Mo2RuCu (space group P4mm), manganese dopant on a molybdenum site (MnMo) (next to 2 Cu, 8 Mo and 4 Ru), 1 in 16
functional: r2SCAN meta-GGA
remark: doubtful: it includes the strain energy of another functional's geometry
substitution energy: 0.19 eV

MgNi2Al (space group P4/mmm), (110) surface, 4.1 Å film
functional: HSEsol
calculated band gap Eg: 0.00 eV

In4GaAs5 (space group I-4), (100) surface, 9.5 Å film
functional: HSEsol
electron affinity: 3.71 eV

WIr2In (space group P4/mmm), (110) surface, 16.1 Å film
functional: DFT (PBEsol)
calculated band gap Eg: 0.00 eV

M-type LuTaO4 (space group C2/c), Zn substituting for Ta, 1 in 4
functional: DFT (PBEsol)
net spin magnetic moment per cell: 3 Bohr magnetons
largest local magnetic moment (spin contribution): 0.613 Bohr magnetons

La2Au3AgSi4 (space group P-4m2), palladium dopant on a gold site (PdAu) (5-fold site), 1 in 12
functional: DFT (PBEsol)
density of states N(E) averaged over approximately EF ± 0.4 eV: 0.339 states/eV per atom

α-Rb2Te (space group Pnma), (010) surface, 11.0 Å film
functional: HSE06 hybrid DFT
calculated band gap Eg: 2.20 eV
measured: bulk Rb2Te (phase not stated): band gap 3.3 eV

Ni6ZnAl8 (space group R-3)
functional: r2SCAN meta-GGA
remark: doubtful
density of states N(E) averaged over approximately EF ± 0.4 eV: 0.321 states/eV per atom

orthorhombic Cu2GeSe3 (space group Imm2), P substituting for Se (next to 3 Cu and 1 Ge), 1 in 15
functional: vdW-DF2
remark: doubtful: it includes the strain energy of another functional's geometry
substitution energy: 0.49 eV

Ge7S3SeTe3 (space group P1), neutral selenium vacancy (VSe), 70-atom cell, from the pure elements
functional: DFT (PBEsol)
remark: doubtful
defect formation energy: 1.59 eV

Ba2Sn3O8 (space group C2/m), (110) surface, 5.7 Å film
functional: HSE06 hybrid DFT
calculated band gap Eg: 3.57 eV

In8P3As5 (space group P3m1)
functional: HSEsol
calculated widest gap in the density of states around EF: 0.560 eV
calculated electronic gap between occupied and empty levels: 0.560 eV

InSiTe3, nanosheet
functional: r2SCAN meta-GGA
E_vac − E_VBM: 5.51 eV

SrYBS4 (space group P21/m), neutral S vacancy (site 2 of 3), 28-atom cell
functional: PBE0
remark: doubtful
calculated widest gap in the density of states around EF: 2.063 eV

Hf2WIrO8 (space group Cmmm), neutral antisite tungsten on the hafnium sublattice (WHf), 24-atom cell
functional: DFT (PBEsol)
remark: doubtful: the moment doesn't fit the electron count, so bands are partly filled on this k-mesh
calculated electronic gap between occupied and empty levels: 0.000 eV

Ag2O3 (space group Fdd2), palladium dopant on a silver site (PdAg), 1 in 12
functional: PET-OMat-S (machine-learned potential)
substitution energy: -0.67 eV

ScZrIn (space group P6_3/mmc), tin dopant on an indium site (SnIn), 1 in 12
functional: DFT (PBEsol)
remark: doubtful: the cells may differ in a second way, such as a distortion that only some of them made, so their differences needn't come from the stated change
density of states N(E) averaged over approximately EF ± 0.4 eV: 1.175 states/eV per atom

Sr2MgS2I2 (space group I4/mmm)
functional: N12
volume per atom: 28.7 Å^3/atom

NiAgCu2Al6 (space group P3m1), (11-20) surface, 8.3 Å film
functional: HSE06 hybrid DFT
density of states N(E) averaged over approximately EF ± 0.2 eV: 0.192 states/eV per atom

Ta3MnSe8 (space group Imm2), Bi substituting for Se (site 4 of 4), 1 in 16
functional: HSEsol
remark: not the ground state
net spin magnetic moment per cell: 6.783 Bohr magnetons
largest local magnetic moment (spin contribution): 3.862 Bohr magnetons

CaSn2Bi2 (space group Cmcm), neutral bismuth vacancy (VBi) (next to 4 Bi, 4 Ca and 4 Sn), 30-atom cell, from the pure elements
functional: DFT (PBEsol)
defect formation energy: 0.89 eV

Cd8STe7 (space group Amm2)
functional: MN12-SX
calculated widest gap in the density of states around EF: 1.266 eV
calculated electronic gap between occupied and empty levels: 1.266 eV

PbFCl-type GdOCl, selenium dopant on a chlorine site (SeCl), 1 in 8
functional: DD-r2SCANH
calculated widest gap in the density of states around EF: 3.659 eV
calculated electronic gap between occupied and empty levels: 2.093 eV
net spin magnetic moment per cell: 57 Bohr magnetons
largest local magnetic moment (spin contribution): 6.955 Bohr magnetons

V2GaC (space group P6_3/mmc), bismuth dopant on a gallium site (Bi_Ga), 1 in 8
functional: HSE06 hybrid DFT
substitution energy: 2.16 eV